Computed values

Na2Sr(CO3)2 (R-3) | r2SCAN meta-GGA | nearest-neighbour bond length d(C–O): 1.29 Å | nearest-neighbour bond length d(Na–O): 2.34 Å | nearest-neighbour bond length d(Sr–O): 2.50 Å